First-principles data

r²SCAN predicts that Au3Mn5Li (#38) has a volume of 15.6 Å³/atom. GGA-PBE gives MnGd3I3 (#11) a largest atomic moment of 7.16 μB, a magnetisation of 0.00 T and a size of the spin polarisation at Fermi level of 0.0 %. r²SCAN gives SnTaMn2 (#225) a volume of 16.2 Å³/atom. r²SCAN gives Pt2WTa4Ge (#140) a net magnetic moment of 0.00 μB/atom. r²SCAN predicts that trinickel aluminide (Ni3Al) (#139) has a density of 7.65 g/cm³, an energy above competing phases of 52 meV/atom, a cohesive energy of 4.76 eV/atom and a states at Fermi level of 1.25 per eV per atom. When Ni3Al (L1_2, Pm-3m) is measured, the cohesive energy is 4.62 eV per atom. When Ni3Al (Pm-3m) is measured, the density is 7.5 g/cm³. HSE predicts that Cs2H17 (#143) has a calculated least direct gap of 3.76 eV. AFQMC on cohesion (against r²SCAN) predicts that CsSbBr6 (#216) has a correction by AFQMC to the cohesive energy of 0.09 eV per atom. r²SCAN+rVV10 gives NaTe (#136) a volume of 39.8 Å³/atom. HSEsol gives MgCdS2 (Pmc21) a volume of 23.4 Å³/atom. r²SCAN+rVV10 gives Pb4SiO4Br4 (P21/c) a net magnetic moment of 0.00 μB/atom. r²SCAN+rVV10 gives HgPd2Te (#225) a bulk modulus of 118 GPa. GGA-PBE gives MgCoGa2 (Pnma) a volume of 15.6 Å³/atom.